Simulation summary

HISS gives the (001) surface of MnPt6Ni5 (P2/m) (12.9 Å film) (remark: doubtful: it includes the strain energy of another functional's geometry) a surface energy of 1.43 J/m².

r²SCAN+rVV10 gives the silver(II) fluoride (100) surface (I4/mcm) (t$_{film}$ = 8.3 Å) a surface energy of 0.44 J/m².

PET-OMat-S (machine-learned potential) gives the Sc$_2$CrF$_8$ (110) surface (C2/m) (t$_{film}$ = 10.2 Å) a surface energy of 0.53 J/m².

HSE06 predicts that the Cr$_8$Rh (101) surface (I4/mmm) (t$_{film}$ = 8.1 Å) (remark: doubtful: it includes the strain energy of another functional's geometry) has a surface energy of 3.35 J/m².

HSE12 predicts that the CaZnGe (11$\bar{2}$0) surface (P6$_3$/mmc) (t$_{film}$ = 6.4 Å) (remark: doubtful: it includes the strain energy of another functional's geometry) has a surface energy of 1.17 J/m².

HISS gives the (100) surface of LaRhNiP2 (P4/nmm) (10.2 Å film) (remark: doubtful: it includes the strain energy of another functional's geometry) a surface energy of 1.07 J/m².

r²SCAN+SOC predicts that the (001) surface of Au3GaSn (P21/m) (8.6 Å film) (remark: doubtful: it includes the strain energy of another functional's geometry) has a surface energy of 0.63 J/m².

PBEsol predicts that the ScZrSi (100) surface (P4/nmm) (t$_{film}$ = 8.0 Å) has a surface energy of 1.67 J/m².

r2SCAN predicts that the Hf$_2$WTiO$_8$ (100) surface (Imm2) (t$_{film}$ = 10.0 Å) (remark: doubtful) has a surface energy of 1.19 J/m².

r2SCAN predicts that the Mg$_3$SnSe$_4$ (100) surface (I$\bar{4}$2m) (t$_{film}$ = 9.2 Å) has a surface energy of 0.85 J/m².

PBEsol gives the Co$_4$Pt$_3$ (100) surface (I4/mmm) (t$_{film}$ = 5.3 Å) (remark: doubtful: the cells may differ in a second way, such as a distortion that only some of them made, so their differences needn't come from the stated change) a surface energy of 2.21 J/m².

r²SCAN+rVV10 gives the IrNi$_3$CuAl$_5$ (110) surface (P4mm) (t$_{film}$ = 4.1 Å) a surface energy of 1.98 J/m².

r²SCAN+D3(BJ) gives the (100) surface of RhGeTe (Pbca) (9.5 Å film) a surface energy of 1.37 J/m².

PBEsol gives the (010) surface of HfSiC2 (Pmc21) (12.4 Å film) a surface energy of 2.11 J/m².

PBEsol gives the RuCo$_2$Al (110) surface (Fm$\bar{3}$m) (t$_{film}$ = 4.1 Å) a surface energy of 2.31 J/m².

HSE06 gives the AuInTe$_2$ (001) surface (I$\bar{4}$2m) (t$_{film}$ = 20.7 Å) a surface energy of 0.04 J/m².